DFT results

Formula; System; Theory; Remark; Result
reaction MoH2Cp2(g) + 4/3 (CH3)2NNH2(g) → Mo(s) + 2 cyclo[CH2CH2CH2CHCH](g) + 4/3 CH3NCH2(g) + 2/3 N2(g); -; ωB97M-V with measured sublimation enthalpies; this method missed its lab check; reaction enthalpy at 298 K -2.37 eV
low-density amorphous InGaZnO4 (5.24 g/cm³); "O atom (bonded to 2 In and 1 Ga; 3.86 Å from the defect) at an O vacancy (charge +2; the missing O was bonded to 1 In and 3 Zn; nearest metals In at 2.2 Å, Zn at 2.3 Å, Zn at 2.4 Å, Zn at 2.5 Å and Ga at 3.6 Å)"; r²SCAN; "not checked against measurements; a learned potential made the glass; includes a lasting rearrangement of the glass; without the cell's charged background, about 0.2 eV higher per unit of positive charge; with the core hole its sign may differ"; "initial-state O 1s binding-energy shift (relative to its element's mean in the defect-free film) -0.04 eV; initial-state O 1s binding-energy shift (relative to the same atom without the defect) 0.31 eV"
Si(110), with one H on each top Si atom; etch step Cl2(g) → Cl (on a further Si) + Cl (on the site's own Si and its neighbour H), with the surface's Si-H (the named bond) parted (the first reaction of Cl2 near the Si-H end group's bond of (*Si)(*SiH)2SiH), 1.25 nm² cell; HSE06-D3(BJ)//r2SCAN+rVV10; not checked against measurements; "adsorption energy before reaction (negative if bound) -0.19 eV; reaction energy (from the separated reactants to the product) -0.43 eV"
an extra Li atom in amorphous SiBCN with 8% H; charge +1, mean over cells; RPA on r2SCAN's orbitals; "not checked against measurements; the glass is a bond-switching model; the guest binds to a flaw of the glass in some cells; from 1 of 3 cells"; change from r2SCAN in the barrier to migrate 10 Å from its lowest site 0.01 eV
free-standing (111) slab of cubic (Fm-3m) HfO2 with 5 cation layers; at -3% biaxial strain, bare, held to its symmetry; r2SCAN+rVV10; "not checked against measurements; keeps its phase only while its symmetry is held"; "spacing between cation layers 1 and 2 (counted from the surface, mean of both faces) 2.981 Å; spacing between cation layers 2 and 3 (counted from the surface, mean of both faces) 3.029 Å"
model SiOCH: methylated a-SiO2, 2.8 Si-CH3 nm⁻², 1.4 OH nm⁻²; "bis(ethylcyclopentadienyl)ruthenium adsorbed on a full inhibitor layer of butanoic acid (bound by nPrCOOH + OH* → C4H7O2* + H2O; 0.7 per nm²), 1.45 nm² cell"; rev-vdW-DF2//r2SCAN+rVV10; "not checked against measurements; one patch of a glass that a learned potential made; the slab may have a lower form"; molecular adsorption energy (negative if bound) -0.62 eV
the first transition state in the aqueous cleavage of the Si-N bond of Si(NH2)2(OH)-N(SiH3)2 (a cluster model of silicon nitride) by water (helped by H3PO4); "3 further explicit waters, etchant at 1 mol/L, associative path; at this point: Si-O forms"; B3LYP-D4/C-PCM; -; "Si-N distance (bond to the leaving group) 1.712 Å; magnitude of the imaginary frequency 45 cm-1; Si-O distance (forming bond) 2.616 Å; angle between the forming bond and the bond to the leaving group 84 degrees"
β-Si3N4; N_i defect, net spin 1 μB at charge -2 and 0 μB at charge -3, in a metastable form at charge -3; HSE06 + one-dimensional multiphonon theory; "one charge is never the lowest (negative U); the repulsion is overstated; depends on where the coupling is taken; such values missed their lab check badly, and real capture can be far faster"; "direct multiphonon capture cross-section at 300 K (electron capture at charge -2) 6.7e-21 cm²; direct multiphonon capture cross-section at 150 K (electron capture at charge -2) 2e-22 cm²; direct multiphonon capture cross-section at 450 K (electron capture at charge -2) 3.4e-20 cm²; direct multiphonon capture coefficient at 300 K (electron capture at charge -2) 9.2e-14 cm³/s; activation energy of the capture cross-section near 300 K (electron capture at charge -2) 0.11 eV"
interstitial fluorine in amorphous indium gallium zinc oxide (In:Ga:Zn = 3:1:2); at a site where it rests at charge -1 as a fluoride ion, with F bonded to Zn at 2.01 Å, Zn at 2.17 Å, Fermi level at the conduction band minimum, against ½F2; DD-PBE0; "a learned potential made the glass; not checked against measurements; one site in one model"; formation energy (charge -1) -3.22 eV
Ru(10-15)-mediated conversion of Ru(acac)(CO)* to Ru(CO)* and acac*; acac: acetylacetonate; harmonic transition-state theory on rev-vdW-DF2; "this method missed its lab check on barriers; the barrier may be too low, as DFT didn't follow the whole path"; "log10 of the forward rate constant in s⁻¹ (200 °C) 7.3; log10 of the forward rate constant in s⁻¹ (300 °C) 8.2; log10 of the forward rate constant in s⁻¹ (400 °C) 8.9; log10 of the backward rate constant in s⁻¹ (300 °C, per site at unit coverages) 7.0"
wurtzite ZnO; K_i defect, in the lowest form on its migration path; HSE; "a rival form or path lies close; not checked against measurements"; "relaxation volume (charge +1, Fermi level at the valence band top) 21.2 Å³; relaxation volume (charge +1, Fermi level at the conduction band bottom) 23.8 Å³"
Ir(MeCp)(chd) adsorbed on Ir(111); chd: 1,3-cyclohexadiene; r2SCAN+rVV10//rev-vdW-DF2; the same calculation in rev-vdW-DF2 missed its lab check; "adsorption energy (negative if bound) -1.57 eV; formation energy (against Ir(s), CH4(g) and H2(g)) 13.63 eV"